Task: estimate the DFT-HSE06 result for an O vacancy with added S near the interface of amorphous HfO2 on amorphous In2O3 (5.4 Å into the amorphous HfO2 from interface 1) (remark: one site in one model; a metastable level; this method missed its lab check).
Answer: thermodynamic transition level ε(+1/0) relative to the valence band maximum of amorphous In$_2$O$_3$ 1.11 eV